First-principles data

r2SCAN on HSE06 geometries predicts that Ga on Mg's site next to a vacancy of O in MgO (Fm-3m) (charge 0, spin 1/2, about C4v symmetry, nucleus: Mg with 5 O at 2.06 to 2.11 Å, 4.03 Å from the atom with the most spin) (remark: the isotropic part lacks core polarization) has an A_iso(²⁵Mg) of -43.9 MHz and an anisotropic ²⁵Mg hyperfine coupling constant b (A∥ = a + 2b) of -2.84 MHz.